r²SCAN gives the point defect Vac$_{\mathrm{Cd}}^{×}$ (site 8 of 8) in monoclinic Cd4 Se1 Te3 [Pm] (32-atom simulation cell) a calculated maximum gap around the Fermi energy of 0.878 eV and a calculated E$_{LUMO}$ − E$_{HOMO}$ of 0.000 eV.
r²SCAN gives Sr4TaNb3O14 [Amm2] an enthalpy of formation of -3.28 eV per atom.
LDA gives monoclinic Ge1 S1 Se1 [Pc] a conduction-band effective mass of 0.58 m₀.
LDA gives a (10$\bar{1}$0)-oriented film of Au6 Ba1 Sr2 (~7 Å thick ({11-20} of the parent hexagonal lattice), outermost Au replaced by Cu) a calculated bandgap of 0.00 eV.